At the PBEsol level, RuFe3Sc2 (space group P63/mmc) (remark: the magnetic order is undecided) shows a net magnetic moment μ of 0.00 μB/atom.
According to r2SCAN+rVV10, CuGeP (space group Cc) has a shear elastic modulus of 45 GPa and a Young's modulus (Y) of 113 GPa.
According to r2SCAN, Mo3ZnN6 (space group R3m) has an incompressibility of 310 GPa.
At the r2SCAN+rVV10 level, CuAgSF6 (space group P1) shows a decomposition energy (negative if stable) of 24 meV per atom.
At the LDA level, Ti2B (space group I4/mcm) (compare: mixture) shows a LDA equilibrium volume of 11.92 Å^3/atom and a LDA formation energy of -0.428 eV/atom.
According to r2SCAN, CuAgY2O4 (space group P-6m2) has a volume per atom of 15.9 Å^3/atom.
According to r2SCAN, Ge2MoS7 (space group P2) has a ΔE_f of -0.50 eV/atom.
At the r2SCAN+rVV10 level, galena (PbS) (space group Fm-3m) shows an incompressibility of 61 GPa. In experiments on it, the bulk modulus is 62.2 GPa (300 K).
At the r2SCAN+rVV10 level, AgSbSe (space group Pbca) shows a net magnetic moment μ of 0.00 μB/atom.
According to r2SCAN+U+rVV10, CuZnVO4 (space group I212121) has a shear elastic modulus of 22 GPa and a Young's modulus (Y) of 62 GPa.
At the r2SCAN+rVV10 level, InPtS4 (space group P-3) shows a volume per atom of 22.8 Å^3/atom.
At the r2SCAN level, LiSi3BO8 (space group P-4) shows a mass density of 2.63 g/cm^3, a decomposition energy (negative if stable) of 67 meV per atom and an energy of cohesion of 6.21 eV/atom.
At the r2SCAN level, Rb4Ti2NH2OF15 (space group P1) shows an incompressibility of 21 GPa.
At the r2SCAN level, Al2Fe4MgSi (space group P4/mmm) shows a largest atomic magnetic moment of 2.53 μB, a saturation magnetization of 0.00 T, a modulus of the electron spin polarization P(E_F) of 0.00 % and an energy of the lowest non-ferromagnetic order relative to the ferromagnetic state of -112 meV per magnetic atom.
According to r2SCAN+rVV10, HfAuBiTe4 (space group Cc) has a volume per atom of 32.0 Å^3/atom.
At the r2SCAN level, W2MnB2 (space group P4/mbm) shows a mass density of 13.91 g/cm^3, a decomposition energy (negative if stable) of -56 meV per atom, an energy of cohesion of 6.74 eV/atom and a Fermi-level density of states of 0.33 per eV per atom.
At the r2SCAN+rVV10 level, CuMoGeP3 (space group P3m1) shows a volume per atom of 17.0 Å^3/atom.
According to r2SCAN+rVV10, In4As2Se3 (space group P-6m2) has a volume per atom of 28.4 Å^3/atom.
According to r2SCAN, ZrMg2O4 (space group P4122) has a mass density of 4.10 g/cm^3 and an energy of cohesion of 6.16 eV/atom.
At the a learned potential, quasi-harmonic to first order, on a structure that the potential relaxed and DFT didn't level, MoV2Ti3B12 (space group P6/mmm) shows an average linear thermal expansion coefficient at 300 K (machine-learning potential) of 5.6 10⁻⁶/K, a linear thermal expansivity α averaged over 300–1000 K with a machine-learned force field of 7.5 10⁻⁶/K, a thermodynamic Grüneisen parameter at 300 K computed with a machine-learned interatomic potential of 1.47, a thermal pressure coefficient at 300 K from a machine-learning potential of 4.40 MPa/K, a MLIP-predicted coefficient of thermal expansion α_a at 300 K of 3.8 10⁻⁶/K and a coefficient of thermal expansion in the b direction at 300 K calculated with a machine learning interatomic potential of 3.8 10⁻⁶/K.
At the r2SCAN+U level, Cs2NiFeO4 (space group P21/c) shows a ΔE_f of -1.47 eV/atom.
At the r2SCAN level, TaNS (space group Pmmn) shows a calculated minimum direct energy gap of 1.16 eV and a calculated band gap with SOC of 1.15 eV.
According to r2SCAN, Nb2N3 (space group P-4m2) has a volume per atom of 10.3 Å^3/atom.
According to r2SCAN+rVV10, Cs12GaGe4NbS18 (space group Cm) has a net magnetic moment μ of 0.00 μB/atom.